First-principles data

compound  symmetry  case  functional  remark  result
baddeleyite-type HfO2  -  Sr replacing Hf next to W replacing Hf (SrHf–WHf), charge +1, spin 1/2, about C1 symmetry, nucleus: O with 1 O at 2.07 Å and 4 Hf at 2.21 to 2.49 Å, 2.07 Å from the atom with the most spin  DD-PBE0 on HSE06 geometries  this charge is never the stable one  a_iso(¹⁷O) -77.7 MHz; electron–nuclear dipolar coupling constant T for ¹⁷O (A∥ = A_iso + 2T) -72.1 MHz; ¹⁷O quadrupolar coupling constant CQ -6.53 MHz; integrated spin magnetization in the atom's Voronoi volume 0.440 electrons
monoclinic ZrO2  P21/c  Mn replacing Zr (MnZr), charge +1, spin 2, about C1 symmetry, nucleus: O with 1 Mn at 2.05 Å and 2 Zr at 2.36 to 2.37 Å, 2.05 Å from the atom with the most spin  r2SCAN on HSE06 geometries  in a test radical the isotropic part was over 25% off the all-electron value  a_iso(¹⁷O) -23.9 MHz; electron–nuclear dipolar coupling constant T for ¹⁷O (A∥ = A_iso + 2T) -28.9 MHz